Simulation summary

## amorphous Ga-Zn oxide (Ga:Zn = 1:2), Zn atom (bonded to 4 O; 2.20 Å from the defect) at an O vacancy (charge +2; the missing O was bonded to 4 Zn; nearest metals Zn at 2.2 Å, Zn at 2.6 Å, Zn at 2.8 Å, Ga at 3.1 Å and Zn at 3.3 Å)
DFT (r2SCAN) results
remark: such values missed their lab check; a learned potential made the glass; includes a lasting rearrangement of the glass
quadrupole coupling C_Q of ⁶⁷Zn: -21.2 MHz
field-gradient asymmetry η: 0.52

## a-InGaZnO (In:Ga:Zn = 1:1:4), O atom (bonded to 1 In and 3 Zn; 3.81 Å from the defect) at interstitial H (charge -1; as H on metal; nearest metals Zn at 1.9 Å, In at 1.9 Å, Zn at 2.2 Å, Zn at 2.5 Å and Zn at 3.2 Å)
DFT (r2SCAN) results
remark: not checked against measurements; a learned potential made the glass; usually not the lowest form at this charge; includes a lasting rearrangement of the glass; without the cell's charged background, about 0.2 eV higher per unit of positive charge; with the core hole its sign may differ
initial-state O 1s binding-energy shift (relative to its element's mean in the defect-free film): -0.08 eV
initial-state O 1s binding-energy shift (relative to the same atom without the defect): -0.33 eV

## reaction of W(CH<sub>3</sub>O)<sub>2</sub>Cl<sub>3</sub> with CH<sub>3</sub>OH to form W(CH<sub>3</sub>O)<sub>3</sub>Cl<sub>2</sub> and HCl in the gas phase
ωB97M-V//ωB97X-D3(BJ) results
remark: this method missed its lab check on transition metals' reaction enthalpies; strong spin-orbit coupling is left out
reaction enthalpy at 298 K: 5.1 kJ/mol
Gibbs energy of reaction at 100 °C and 1 bar: 12.8 kJ/mol
Gibbs energy of reaction at 200 °C and 1 bar: 15.0 kJ/mol
Gibbs energy of reaction at 300 °C and 1 bar: 17.1 kJ/mol
Gibbs energy of reaction at 400 °C and 1 bar: 19.1 kJ/mol

## amorphous In-Ga-Zn oxide (In:Ga:Zn = 1:1:2), O atom (neighbours Ga at 1.83 Å (which has 4 O), Zn at 1.89 Å (3 O), In at 2.11 Å (5 O); 3.67 Å from the defect) at an O vacancy (charge +2; the missing O was bonded to 1 In and 2 Zn; nearest metals Zn at 2.0 Å, Zn at 2.4 Å, In at 2.7 Å, Ga at 3.1 Å and Ga at 3.5 Å), 1 eV broadening, energy scale calibrated to ZnO's measured peak
r2SCAN with a full core hole results
remark: such values missed their lab check; a learned potential made the glass
peak energy of the O K-edge absorption (5th of 5 peaks): 542.6 eV

## B at the Σ11 (113)[1-10] symmetric tilt grain boundary in fcc Ag, one solute atom per 0.70 nm²
DFT (r2SCAN) results
remark: only its sign was checked against measurements
Rice-Wang change in the work of separation per solute atom (negative if embrittling) (solute at its most stable site on either fracture surface): 0.29 eV
change in the work of separation per area (solute at its most stable site on either fracture surface): 0.07 J/m²

## the reaction SiCl2* → SiCl* + Cl* on Si-terminated Mo3Si(110) precovered with 14.8 F per nm², 1.35 nm² cell
harmonic transition-state theory on r2SCAN+rVV10//rev-vdW-DF2 results
remark: the same calculation in rev-vdW-DF2 missed its lab check on clean surfaces' barriers; the surface itself rearranges; the layer rearranges into a higher form than its reference, and a lower one may exist; the layer has a lower arrangement that the search missed; the barrier may be too high, as the path starts above the reactants' lowest state; counts from the reactant's rearranged layer; the top may be too high, as its layer is in a higher form than the reactant's; may include a further rebuilding of the surface; only an estimate, as no saddle converged
log10 of the backward rate constant in s⁻¹ (300 °C, per site at unit coverages): 4.0

## N vacancy near the interface of pseudomorphic Al<sub>0.25</sub>Ga<sub>0.75</sub>N on GaN(0001), 1.6 Å into the Al0.25Ga0.75N from interface 2, the N face, (000-1), of GaN against Al0.25Ga0.75N
HISS results
remark: one site in one model; shallow levels aren't counted
stable charge with the Fermi level at the VBM of GaN: 3 e
stable charge with the Fermi level at the CBM of GaN: -1 e

## (101) facet of SiO<sub>2</sub> in the α-cristobalite phase capped with 4.9 F per nm², C atom (bonded to 3 H and N; one of 4 alike) of intact adsorbed SiMe2(NMe2)2, coverage 0.61 per nm²
r2SCAN+rVV10 results
bond length C-H: 1.09 Å
bond length C-N: 1.49 Å
height above the adsorbate-free surface's top heavy atom: 1.1 Å

## carbon interstitial (C_i) in the vicinity of the Al<sub>2</sub>O<sub>3</sub>–4H-SiC(0001) interface, 1.1 Å into the amorphous Al2O3 from interface 1, the Si face, (0001), of 4H-SiC against Al2O3, bonded to 1 Al + 2 O at charge +2, bonded to 3 Al + 1 O at charge -2
TASK results
remark: one site in one model; includes a wider rearrangement of the stack; the same calculation in HSE06 missed its lab check
transition level above valence band of 4H-SiC (+2/+1): 0.29 eV
transition level above valence band of 4H-SiC (+1/0): 1.74 eV

## an intermediate of the gas-phase ligand exchange Ta(N(CH3)2)5 + BH3 → TaH(N(CH3)2)4 + BH2N(CH3)2, singlet, with both the old and the new bonds
ωB97X-D3(BJ) results
B-N distance (bond that the reaction forms): 1.57 Å
B-N Mayer bond order (bond that the reaction forms): 0.72

## N_O near the a-HfO<sub>2</sub>/a-In<sub>3</sub>GaZn<sub>2</sub>O<sub>8</sub> interface, 0.5 Å into the amorphous In3GaZn2O8 from interface 1
HISS results
remark: one site in one model; the glass itself may hold the carrier; includes a wider rearrangement of the stack; the same calculation in HSE06 missed its lab check
transition level above valence band of amorphous In3GaZn2O8 (0/-1): 2.61 eV

## the aqueous cleavage of the Zr-O bond of Zr(OH)3-OZr(OH)3 (a cluster model of ZrO2) by OH⁻, 6 further explicit waters, etchant at 1 mol/L, hydrolysis
ωB97M-V/SMD//B3LYP-D4 results
remark: this method missed its lab check; the metal has fewer neighbors than in many solids, so may react far more easily than its film; the metal may hold too few waters; ωB97M-V's barriers on metals are below measured ones; forms with a further bridge, which can be much lower, were left out
Gibbs energy barrier at 25 °C (largest rise from the reactants or any minimum reached first): 47.9 kJ/mol
log10 of the Eyring rate per bond in s⁻¹ (25 °C, 1 mol/L of etchant): 4.4

## titanium silicide TiSi<sub>2</sub> [Cmcm], P diffusing interstitially, at rest P takes a site of Si and pushes that atom out, in the fastest direction, along [001], under 1 bar of P2, as if the solution stayed dilute and no compound formed
RPBE + harmonic transition-state theory on rescaled r2SCAN geometries and vibrations results
remark: not checked against measurements; the lowest interstitial has a host atom off its site, which may take a high barrier to reach; in the undisturbed crystal it would dissolve less, bind to vacancies more strongly and perhaps move faster; one saddle of the network is mostly a move of host atoms, with an assumed prefactor; a lower path may have been missed; reaching this path from the most stable site may cost more
log10 of the permeability in atoms/(m s) (100 °C): -41.4
log10 of the permeability in atoms/(m s) (400 °C): -15.4
log10 of the permeability in atoms/(m s) (800 °C): -3.2

## a-InGaZnO (In:Ga:Zn = 10:1:1), O atom (of a hydroxyl; neighbours In at 2.23 Å (which has 6 O), In at 2.26 Å (6 O), In at 2.48 Å (6 O); H at 0.977 Å; 0.98 Å from the defect) at interstitial H (charge -1; as a hydroxyl; nearest metals In at 2.4 Å, In at 2.7 Å, In at 2.8 Å, Ga at 2.9 Å and In at 3.4 Å)
HSE06 on r2SCAN geometries results
remark: such values missed their lab check; a learned potential made the glass; the structure isn't a minimum in HSE06; it may ionize in a larger cell; metals trap two of the electrons, and in HSE06 such forms are almost never as stable as charge +1; includes a lasting rearrangement of the glass
quadrupole coupling C_Q of ¹⁷O: -4.91 MHz
field-gradient asymmetry η: 0.75

## cubic O<sub>3</sub>Y<sub>2</sub>, H interstitial defect adjacent to N incorporated on the O sublattice, charge 0, C1 symmetry, local vibrational mode: the highest of 3, mainly a stretch of N-H
PBEsol at r2SCAN's lattice results
harmonic wavenumber: 3140 cm-1

## low-density a-InGaZnO<sub>4</sub> (ρ = 5.53 g/cm³), H atom (neighbours Zn at 1.82 Å (which has 3 O), In at 1.85 Å (4 O); nearest O at 2.33 and 2.58 Å) at an O vacancy holding one H (charge 0; as H on metal; the missing O was bonded to 2 In and 1 Ga; nearest metals In at 1.7 Å, In at 2.1 Å, Ga at 2.9 Å, Zn at 3.0 Å and Ga at 3.1 Å)
LAK on r2SCAN geometries results
remark: not checked against measurements; a learned potential made the glass; it may ionize in a larger cell; this form is never the stable one in HSE06
isotropic ¹H hyperfine coupling: 166 MHz
principal ¹H hyperfine value (smallest in size): 163 MHz
principal ¹H hyperfine value (middle in size): 165 MHz
principal ¹H hyperfine value (largest in size): 171 MHz